Computed values

hexagonal CrV2Se3 (P6_3/mcm, no. 193) by DFT-r2SCAN → largest site-resolved magnetic moment 3.56 Bohr magnetons, saturation magnetic polarisation Js 0.42 T, unsigned degree of spin polarisation at EF 100 %, magnetic energy difference ΔE = E_other − EFM (lowest-energy other order) -150.8 meV per magnetic atom
rhombohedral Cs2Co2O5 (R-3c, no. 167) by DFT-r2SCAN → enthalpy of formation -1.4 eV/atom
Li5Mn2BiN2 (Cmcm) by DFT-r2SCAN → mean atomic volume 15 Å^3/atom
Ta6InSn (Pm-3) by DFT-PBE → mean atomic volume 19 Å^3/atom
monoclinic dipotassium hexabromorhenate by r2SCAN+rVV10 → calculated density 4.51 g/cm³, energy relative to the most stable decomposition products -82 meV per atom, cohesion energy 3.26 eV/atom [observed: K2ReBr6 (J1_1 type, Fm-3m): density 4.4 g/cm³ (X-ray density)]
ice XI (dihydrogen monoxide) by DFT-HSE06 → calculated band gap 7.4 eV [observed: H2O (ice, P63/mmc): optical gap 7.4 eV (ultraviolet absorption edge)]
orthorhombic K2CuNbS4 (Fddd, no. 70) by r2SCAN+rVV10 → calculated band gap 1.7 eV
SrCrHO2 (P4/mmm) by DFT-r2SCAN → mean atomic volume 11 Å^3/atom
tetragonal Th6Ni5Bi4Sb4 (I-4, no. 82) by DFT-r2SCAN → magnetic moment 0.0 μB per atom
orthorhombic RbTl2VO4 (Imm2, no. 44) by r2SCAN+rVV10 → calculated min. direct gap 3.16 eV
orthorhombic SrCoN (Cmcm, no. 63) by DFT-r2SCAN → largest site-resolved magnetic moment 1.42 Bohr magnetons, saturation magnetic polarisation Js 0.00 T, magnetic energy difference ΔE = E_other − EFM (lowest-energy other order) -176.2 meV per magnetic atom
RbTi2HTe2 (P4/mmm) by r2SCAN+rVV10 → mean atomic volume 23 Å^3/atom